## reaction CH3C(O)CHCCH2* + O* → CH3C(O)CHCCH* + OH* on the Mo(321) surface
r2SCAN+rVV10//rev-vdW-DF2 results
remark: the same calculation in rev-vdW-DF2 missed its lab check
energy barrier measured from the isolated adsorbed reactants: 1.21 eV

## amorphous InGaZnO4 with a low mass density of 5.24 g cm⁻³, In atom (neighbours O at 2.01, 2.06, 2.13 and 2.13 Å; nearest metal In at 3.17 Å; 2.3 Å from the defect) at an O vacancy (charge +1; the missing O was bonded to 2 In and 1 Zn; nearest metals Zn at 1.9 Å, In at 2.3 Å, In at 2.5 Å, Ga at 3.1 Å and Ga at 3.8 Å)
r²SCAN results
remark: a learned potential made the glass; this form is never the stable one in HSE06
s-orbital spin population in the atom's PAW sphere: 0.012 electrons
atomic p spin population (PAW sphere): 0.006 electrons
d-projected spin population within the atomic PAW sphere: 0.005 electrons

## alpha-quartz SiO2 (space group P3221), C on Si's site next to N on O's site, charge 0, C1 symmetry
r²SCAN results
average distance between the defect C atom and 3 neighboring O atoms: 1.401 Å
d(N–C) at the defect: 1.424 Å
total spin magnetic moment: 1 μ_B

## the reaction N2H4* → NH2NH* + H* on Ru(10-15)
rev-vdW-DF2 results
remark: not checked against measurements
energy of reaction with all species adsorbed separately: -0.56 eV